compound, space group, case, functional, remark, result
Ca1 Fe1 N1 P1, No. 129, "(100) surface, 5.4 Å film", GGA-PBEsol, -, mean distance to the nearest neighbour 1.911 Å; distance between the film's outermost nuclei 3.801 Å; shortest distance between two atoms 1.604 Å
Rh8 Sn1, No. 139, "(001) surface, 3.8 Å film", r²SCAN, -, density of states within about 0.2 eV of the Fermi level 1.831 states/eV per atom
Fe3 Ge2, No. 166, "(10-11) surface, 8.3 Å film", GGA-PBEsol, -, surface energy 1.71 J/m2
Hf1 Se3, -, "neutral hafnium vacancy (V(Hf)) in a sheet, 32-atom cell", HSE, -, calculated gap between filled and empty levels 0.000 eV
PoSe3, Im-3m, "(001) surface, 11.7 Å film", SCAN+rVV10, doubtful, work function 5.15 eV
2H-ZnSe, -, "silicon dopant on a selenium site (Si(Se)), 1 in 18", DFT-LDA, doubtful, net spin moment of the cell 0.246 μB; largest spin moment on one atom 0.102 μB
Ga1 In1 Mg1 O4, No. 74, "silicon dopant on an indium site (Si(In)), 1 in 4", GGA-PBEsol, -, substitution energy -1.66 eV
MgCu4Sn-type MgPrNi4, -, "neutral nickel on the magnesium site (Ni(Mg)), 24-atom cell", r²SCAN, doubtful, density of states within about 0.4 eV of the Fermi level 1.212 states/eV per atom; spin polarisation near the Fermi level 62.65 %; net spin moment of the cell 3.601 μB; largest spin moment on one atom 1.905 μB